amorphous 5:1:6 indium-gallium-zinc oxide, O atom (bonded to 3 Zn; 2.81 Å from the defect) at an O vacancy holding one H (charge -1; as H on metal; the missing O was bonded to 2 In and 2 Zn; nearest metals Zn at 2.0 Å, Zn at 2.1 Å, In at 2.1 Å, In at 2.3 Å and In at 3.7 Å) by LAK on r2SCAN geometries (remark: such values missed their lab check; a learned potential made the glass; metals trap two of the electrons, and in HSE06 such forms are almost never as stable as charge +1; includes a lasting rearrangement of the glass; the sign means little, as η is near 1) => ¹⁷O quadrupolar coupling constant C_Q 2.77 MHz
amorphous phase of InGaZnO4 (270 K/ps quench), O atom (bonded to 1 In, 1 Ga and 2 Zn; 3.10 Å from the defect) at an O vacancy holding two H (charge 0; as two H on metals; the missing O was bonded to 1 In, 1 Ga and 2 Zn; nearest metals Ga at 1.9 Å, Zn at 2.1 Å, Zn at 3.1 Å, In at 3.3 Å and In at 3.4 Å) by r2SCAN (remark: such values missed their lab check; a learned potential made the glass; includes a lasting rearrangement of the glass) => ¹⁷O quadrupolar coupling constant C_Q 2.49 MHz, η (EFG) 0.65
amorphous In-Zn-O with In:Zn = 1:3, O atom (of a hydroxyl; neighbours Zn at 2.00 Å (which has 3 O), Zn at 2.02 Å (5 O), In at 2.16 Å (6 O); H at 1.010 Å; 1.01 Å from the defect) at interstitial H (charge -1; as a hydroxyl; nearest metals Zn at 2.3 Å, Zn at 2.4 Å, In at 2.7 Å, Zn at 2.7 Å and Zn at 2.8 Å) by LAK on r2SCAN geometries (remark: such values missed their lab check; a learned potential made the glass; it may ionize in a larger cell; metals trap two of the electrons, and in HSE06 such forms are almost never as stable as charge +1) => ¹⁷O quadrupolar coupling constant C_Q -4.06 MHz, η (EFG) 0.54
amorphous In-Ga-Zn oxide (In:Ga:Zn = 3:1:2), O atom (bonded to 3 In and 1 Zn; 3.26 Å from the defect) at interstitial H (charge -1; as a hydroxyl; nearest metals In at 2.4 Å, In at 2.5 Å, Ga at 2.6 Å, Zn at 2.7 Å and Zn at 2.8 Å) by HSE06 on r2SCAN geometries (remark: such values missed their lab check; a learned potential made the glass; metals trap two of the electrons, and in HSE06 such forms are almost never as stable as charge +1) => ¹⁷O quadrupolar coupling constant C_Q -1.84 MHz